[r2SCAN meta-GGA] Ba2SnTaO6 in I4/m, no. 87: states at Fermi level with spin-orbit coupling = 0.21 per eV per atom